Relaxed structures from a DFT study of the reaction H* + H* → H2(g) (recombinative desorption) at two bonded surface atoms (In-H and P-H) on otherwise clean InP(110)

They can include metastable forms and reference structures, such as a clean host or a free molecule. Learned potentials proposed many of the starting structures, and made any amorphous part.

A slab (H14In30P30), relaxed in r2SCAN+rVV10 with the first 24 atoms held:
74
Lattice="12.4857 0 0 0 11.7716 0 0 0 25" pbc="T T F"
H 0 1.01 6
H 4.162 1.01 6
H 8.324 1.01 6
H 0 6.896 6
H 4.162 6.896 6
H 8.324 6.896 6
H 2.081 3.589 6.261
H 6.243 3.589 6.261
H 10.405 3.589 6.261
H 2.081 9.475 6.261
H 6.243 9.475 6.261
H 10.405 9.475 6.261
In 0 0 7.429
In 4.162 0 7.429
In 8.324 0 7.429
P 2.081 4.414 7.429
P 6.243 4.414 7.429
P 10.405 4.414 7.429
In 0 5.886 7.429
In 4.162 5.886 7.429
In 8.324 5.886 7.429
P 2.081 10.3 7.429
P 6.243 10.3 7.429
P 10.405 10.3 7.429
P 0.003 1.386 9.537
P 4.164 1.385 9.537
P 8.322 1.397 9.526
In 2.085 2.859 9.465
In 6.24 2.869 9.48
In 10.407 2.863 9.478
P 0.001 7.288 9.524
P 4.163 7.265 9.545
P 8.321 7.274 9.536
In 6.235 8.748 9.478
In 2.095 8.751 9.481
In 10.398 8.753 9.478
P 2.085 4.326 11.554
P 6.245 4.304 11.588
P 10.403 4.303 11.593
In 4.179 5.798 11.621
In 8.321 5.79 11.587
In 12.477 5.79 11.557
P 2.086 10.179 11.605
P 6.253 10.188 11.59
P 10.393 10.202 11.585
In 0.004 11.662 11.582
In 4.168 11.663 11.583
In 8.317 11.694 11.577
In 2.101 2.823 13.619
P 12.484 7.315 13.622
P 4.182 1.383 13.673
P 8.291 1.415 13.659
P 12.484 1.391 13.669
In 10.39 2.851 13.732
P 4.178 7.217 13.712
P 8.317 7.26 13.686
In 6.22 8.738 13.731
In 10.378 8.762 13.726
In 6.214 2.937 13.774
In 2.14 8.733 13.759
In 12.313 5.47 15.285
In 0.007 11.248 15.307
In 4.171 11.251 15.329
In 8.317 11.283 15.3
In 8.29 5.37 15.362
P 2.131 4.454 15.604
In 4.375 5.856 15.887
P 6.234 4.13 16.005
P 10.38 4.111 15.992
P 2.083 10.022 15.98
P 6.257 10.018 15.961
P 10.397 10.035 15.953
H 1.936 3.562 16.689
H 4.145 6.847 17.281
